{"formula": "aqueous [SnCl2(OH)]⁻", "case": "trigonal pyramidal, singlet", "xc": "B3LYP-D4/C-PCM with 12 explicit outer waters", "mean bond length from Sn to Cl [Å]": 2.606, "mean bond length from Sn to hydroxide [Å]": 2.111, "number of hydrogen bonds donated to the outer waters": 0.00, "number of hydrogen bonds accepted from the outer waters": 5}
{"formula": "bare RuAl (110) substrate", "case": "surface Ru atom (bonded to 6 Al and 4 Ru, and to Cl of the adsorbate; 0.1 Å above the adsorbate-free surface's top heavy atom; one of 2 alike) beside intact adsorbed SiMeCl3, at a coverage of 1.00/nm²", "xc": "r²SCAN ΔSCF on r²SCAN+rVV10 geometries", "remark": "its lab check passed, but had no case like this; at best metastable, as a reacted form is lower", "core-level Ru 3d5/2 binding-energy shift (relative to the substrate's own line) [eV]": 0.00, "initial-state part of the Ru 3d5/2 shift (relative to the substrate's own line) [eV]": 0.11, "final-state (screening) part of the Ru 3d5/2 shift (relative to the substrate's own line) [eV]": -0.11}
{"formula": "amorphous InGaZnO_x (In/Ga/Zn molar ratio 4/2/3)", "case": "Ga atom (bonded to 4 O; 2.70 Å from the defect) at an O vacancy (charge +2; the missing O was bonded to 2 In, 1 Ga and 1 Zn; nearest metals Zn at 2.0 Å, In at 2.3 Å, In at 2.4 Å, Ga at 2.5 Å and Ga at 2.7 Å)", "xc": "LAK on r²SCAN geometries", "remark": "such values missed their lab check; a learned potential made the glass; the sign means little, as η is near 1", "quadrupole coupling C_Q of ⁷¹Ga [MHz]": -10.8}
{"formula": "hydroxylated monoclinic ZrO2(-111), with 4.5 bridging OH per nm²", "case": "Zr atom (in C6H17N2OZr; bonded to 2 N and O, and to 2 O of the surface) of the adsorbed product of the step O-Zr(NEtMe)3* + H2O → O-Zr(NEtMe)2(OH)* + HNEtMe (earlier: Zr(NEtMe)4 binds at O-H and loses NEtMe as HNEtMe), coverage 0.75 per nm²", "xc": "HSE06 ΔSCF on r²SCAN+rVV10 geometries", "remark": "its lab check passed, but had no case like this; its calibration, in a metal, may not carry over; the product may have lower forms; less sure for a transition metal in a compound", "core-level Zr 3d5/2 binding energy (from the vacuum level of the adsorbate-free surface, calibrated to one measured line) [eV]": 185.60}
{"formula": "bare alpha-Al2O3 (0001)", "case": "surface Al atom (bonded to 3 O, and to I of the adsorbate; 0.3 Å above the adsorbate-free surface's top heavy atom) beside intact adsorbed SiH2I2, at a coverage of 0.73/nm²", "xc": "HSE06 ΔSCF on r²SCAN+rVV10 geometries", "remark": "its lab check passed, but had no case like this; its calibration, in a metal, may not carry over; at best metastable, as a reacted form is lower", "core-level Al 2p3/2 binding energy (from the vacuum level of the adsorbate-free surface, calibrated to one measured line) [eV]": 78.81}
{"formula": "amorphous InGaZnO4 of low density (4.75 g/cm³)", "case": "Ga atom (bonded to 4 O; 3.48 Å from the defect) at an O vacancy holding one H (charge -1; as H on metal; the missing O was bonded to 1 In, 1 Ga and 2 Zn; nearest metals Zn at 1.7 Å, Ga at 2.0 Å, Zn at 2.3 Å, In at 2.5 Å and Zn at 3.2 Å)", "xc": "LAK on r²SCAN geometries", "remark": "such values missed their lab check; a learned potential made the glass; it may ionize in a larger cell; metals trap two of the electrons, and in HSE06 such forms are almost never as stable as charge +1", "quadrupole coupling C_Q of ⁷¹Ga [MHz]": 25.8}
{"formula": "product complex of the gas-phase protolysis Hf(N(CH3)2)4 + HCl → Hf(N(CH3)2)3Cl + HN(CH3)2", "case": "calculated as a singlet", "xc": "ωB97X-D3(BJ)", "entropy at 298 K and 1 bar relative to the separated reactants [J/(mol K)]": -158.1, "total Hirshfeld charge on the first reactant's atoms [e]": 0.17}
{"formula": "amorphous oxide of In and Ga in the atomic ratio 1:2", "case": "O atom (neighbours Ga at 1.96 Å (which has 4 O), Ga at 2.01 Å (5 O), In at 2.14 Å (6 O), In at 2.48 Å (6 O); 2.43 Å from the defect) at an O vacancy (charge +1; the missing O was bonded to 3 Ga; nearest metals Ga at 1.6 Å, Ga at 1.9 Å, Ga at 2.2 Å, In at 3.2 Å and Ga at 3.7 Å)", "xc": "LAK on r²SCAN geometries", "remark": "a learned potential made the glass; this form is never the stable one in HSE06", "net s spin on the atom (in its PAW sphere) [electrons]": 0.007, "net p spin on the atom (in its PAW sphere) [electrons]": 0.042}
{"formula": "the gas-phase oxygen transfer CuCl + N2O → CuOCl + N2", "xc": "ωB97X-D3(BJ)", "transition-state entropy at 298 K and 1 bar (relative to the separated reactants, triplet path, step 2 of 2) [J/(mol K)]": -99.6, "zero-point contribution to the transition-state enthalpy (relative to the separated reactants, triplet path, step 2 of 2) [kJ/mol]": -10.0}
{"formula": "amorphous InGaZnO_x (In/Ga/Zn molar ratio 1/3/2)", "case": "Ga atom (bonded to 4 O; 3.24 Å from the defect) at an O vacancy holding one H (charge -1; as H on metal; the missing O was bonded to 1 In, 1 Ga and 1 Zn; nearest metals Zn at 1.5 Å, Ga at 1.6 Å, In at 2.4 Å, Ga at 3.1 Å and Zn at 3.3 Å)", "xc": "r2SCAN", "remark": "not checked against measurements; a learned potential made the glass; the structure isn't a minimum in HSE06; metals trap two of the electrons, and in HSE06 such forms are almost never as stable as charge +1; without the cell's charged background, about 0.2 eV higher per unit of positive charge; with the core hole its sign may differ", "initial-state Ga 1s binding-energy shift (relative to its element's mean in the defect-free film) [eV]": -0.29, "initial-state Ga 1s binding-energy shift (relative to the same atom without the defect) [eV]": -0.23}
{"formula": "alpha-quartz SiO2", "sg": "P3221", "case": "Mg on Si's site next to S on O's site, charge -2, atom: S with 1 Si at 2.00 Å and 1 Mg at 2.37 Å, part of the defect", "xc": "HSE06 ΔSCF on r²SCAN geometries", "remark": "such values missed their lab check, which had only other elements", "core-level S 2p binding-energy shift (relative to S on O's site at charge 0) [eV]": -3.32}
{"formula": "clean Ru(0001)", "case": "reaction MoCl5 → MoCl4* + Cl* at a full inhibitor layer of acetylacetone (enol) (bound by Hacac → C5H7O2* + ½ H2; 2.5 per nm²), A = 1.57 nm², P = 10 Pa", "xc": "transition-state theory on optB88-vdW//r²SCAN+rVV10", "remark": "not checked against measurements; from a constrained structure, not a true saddle; its electronic state is in doubt; the inhibitors move aside, over an unknown barrier; the rate leaves out the wait in a deeper state, so may be far too fast; the top may be a constrained point on the way into the layer; with estimated vibrations", "log10 of the reverse rate constant in s⁻¹ (400 °C)": -8.5, "log10 of the reaction probability per collision (400 °C)": 0.0}
{"formula": "bare Si0.5Ge0.5(100), with buckled dimers (p(2×2))", "case": "PCl3 adsorbed, 1.22 nm² cell", "xc": "transition-state theory on r²SCAN+rVV10", "remark": "not checked against measurements; one random arrangement of the alloy", "Arrhenius activation energy of molecular desorption (250 °C) [eV]": 1.00, "log10 of the prefactor of molecular desorption in s⁻¹ (250 °C)": 16.9, "log10 of the rate constant of molecular desorption in s⁻¹ (150 °C)": 5.0, "log10 of the rate constant of molecular desorption in s⁻¹ (250 °C)": 7.3, "log10 of the rate constant of molecular desorption in s⁻¹ (350 °C)": 8.8, "log10 of the rate constant of molecular desorption in s⁻¹ (450 °C)": 9.9}
{"formula": "SiCl2CH3 adsorbed on C54-TiSi2(111) with Si termination", "xc": "rev-vdW-DF2", "net Bader charge on the adsorbate [e]": -0.41, "work function change on adsorption (one adsorbate per 1.36 nm²) [eV]": 0.36, "highest harmonic wavenumber of the adsorbate [cm-1]": 3026}
{"formula": "one F atom replacing one O atom in a-Ga2O3", "case": "n-type limit (EF at the CBM), references ½F2 and ½O2", "xc": "HISS", "remark": "a learned potential made the glass; not checked against measurements", "standard deviation over sites of the formation energy (charge +1) [eV]": 0.41, "standard deviation over sites of the formation energy (charge -1) [eV]": 0.37}
{"formula": "aqueous-phase ligand substitution [Cu(H2O)6]²⁺ + S2O3²⁻ → [Cu(S2O3)(H2O)3] + 3 H2O", "case": "ligand, in any protonation state: thiosulfate", "xc": "r²SCAN-D4/SMD//B3LYP-D4 with 12 explicit outer waters", "remark": "the same calculation in ωB97M-V/SMD missed its lab check; the method's mean absolute error on like measurements is 1.9 log units", "log10 of the binding constant at 25 °C": 12.4}
{"formula": "amorphous Si3N4, surface groups: 4.3 NH2/nm² + 4.3 NH/nm²", "case": "reaction [C7H5O2]* + Ru(EtCp)2 → EtCp* + [C7H5O2]Ru(EtCp) (Ru(EtCp)2 = bis(ethylcyclopentadienyl)ruthenium) at a full inhibitor layer of benzoic acid (bound by PhCOOH + NH2* → C7H5O2* + NH3; 4.3 per nm²), less one molecule per cell,, A = 1.16 nm², P = 10 Pa", "xc": "transition-state theory on rev-vdW-DF2//r²SCAN+rVV10", "remark": "not checked against measurements; from a constrained structure, not a true saddle; its edge-sharing tetrahedra may be unusually reactive; one patch of a glass that a learned potential made; the slab has a lower form; with estimated vibrations", "log10 of the rate constant of the reaction from the adsorbed state in s⁻¹ (250 °C)": -53.2}
{"formula": "the reaction CO* → C* + O* on Ir(111) precovered with 3.9 C per nm²", "case": "1.03 nm² cell", "xc": "RPBE//rev-vdW-DF2", "remark": "the barrier may be too high, as the path starts above the reactants' lowest state; the search may have missed a lower arrangement of the layer", "activation barrier from the adsorbed reactant [eV]": 4.18, "reverse activation barrier from the separately adsorbed products [eV]": 1.50, "energy of the transition state relative to the gas-phase reactant [eV]": 2.58, "energy of the transition state less that on the clean surface, both relative to the gas [eV]": 0.89}
{"formula": "amorphous InGaZnO_x (In/Ga/Zn molar ratio 2/1/2)", "case": "O atom (neighbours Ga at 1.89 Å (which has 3 O), Zn at 2.04 Å (4 O), In at 2.13 Å (4 O), In at 2.46 Å (6 O); 2.41 Å from the defect) at an O vacancy (charge +1; the missing O was bonded to 1 In, 1 Ga and 1 Zn; nearest metals Ga at 1.8 Å, Zn at 1.9 Å, In at 2.4 Å, Zn at 3.3 Å and Zn at 3.4 Å)", "xc": "HSE06 on r²SCAN geometries", "remark": "not checked against measurements; a learned potential made the glass; this form is never the stable one in HSE06", "isotropic ¹⁷O hyperfine coupling [MHz]": -38.1, "principal ¹⁷O hyperfine value (smallest in size) [MHz]": -26.0, "principal ¹⁷O hyperfine value (middle in size) [MHz]": -26.1, "principal ¹⁷O hyperfine value (largest in size) [MHz]": -62.3}
{"formula": "cubic zinc-blende ZnO with 33.3% of the cations substituted by Mg", "case": "fully relaxed Zn32Mg16O48 supercell, one special quasi-random structure", "xc": "LDA", "remark": "the same calculation in HSE06 missed its lab check", "computed band gap (counting any defect levels) [eV]": 1.5}
{"formula": "TiO2 in the rutile structure with Hf occupying 3 of the Ti sites in 8 formula units", "case": "one quasi-random cell, stress-free, space group Imm2", "xc": "DD-PBE0 on r²SCAN+rVV10 geometries", "remark": "not checked against measurements", "computed band gap [eV]": 3.8}
{"formula": "loss of one Rh atom from Rh(NH3) to give NH3 in the gas phase", "xc": "ωB97M-V//ωB97X-D3(BJ)", "remark": "not checked against measurements; a ground state's spin is unsure; an atom's spin-orbit lowering may be too small", "bond dissociation energy at 0 K [eV]": 1.04}
{"formula": "amorphous In-Ga oxide (In:Ga = 1:1)", "case": "Ga atom (bonded to 5 O; to 4 O without the defect; 2.54 Å from the defect) at interstitial H (charge -1; as a hydroxyl; nearest metals Ga at 2.5 Å, In at 2.6 Å, Ga at 2.8 Å, In at 3.2 Å and In at 3.3 Å)", "xc": "r2SCAN", "remark": "not checked against measurements; a learned potential made the glass; metals trap two of the electrons, and in HSE06 such forms are almost never as stable as charge +1; without the cell's charged background, about 0.2 eV higher per unit of positive charge; with the core hole its sign may differ", "initial-state Ga 1s binding-energy shift (relative to its element's mean in the defect-free film) [eV]": -0.18, "initial-state Ga 1s binding-energy shift (relative to the same atom without the defect) [eV]": -0.21}
{"formula": "gaseous HNEt2", "case": "name: diethylamine", "xc": "r²SCAN-D4//ωB97X-D3(BJ)", "remark": "this method's mean absolute error is over its lab check's limit", "vertical ionization energy [eV]": 8.43}